compound	symmetry	system	method	remark	result
BaFeSeO₆	P312, No. 149	-	rSCAN	-	maximum site-projected spin moment 1.789 μB
TaMoCo₄	P-3m1, No. 164	-	r2SCAN meta-GGA	-	elastic stiffness coefficient c44 69.58 GPa; Hill-averaged Poisson ratio 0.335; polycrystalline longitudinal elastic wave velocity v_l 5.299 km/s; polycrystalline transverse sound velocity 2.639 km/s; Debye temperature Θ_D from the average sound velocity 379.1 K
C₄H₁₂F₄O₂Se₂Sn₂	P-1, No. 2	uniaxial strain ε = -1.2% along [100]	PBEsol+D3(BJ)	doubtful: the cell may not be fully relaxed	CBM effective mass 1.57 m_e
ZrPt2Se6	C2/m	-	HSE06+D3	-	average volume per atom 23 Å^3/atom